Computed values

With PBEsol, we obtain for ZnCu2GeTe2Se2 [Fmm2, orthorhombic] a density of states within about 0.4 eV of the Fermi level of 0.177 states/eV per atom and an energy of mixing from Cu2ZnGeTe4 and Cu2ZnGeSe4 in the I-42m structure of 19.38 meV/atom.